We ran DFT (PBEsol) on titanium disilicide (Fm-3m, no. 225) and found that its N(E) within ~0.2 eV of EF is 1.080 states/eV per atom, its average electron speed at the Fermi level is 3.392 10⁵ m/s, its spin polarisation in the vicinity of the Fermi level is 9.48 % and its maximum spin magnetic moment on a single atom is 0.143 Bohr magnetons.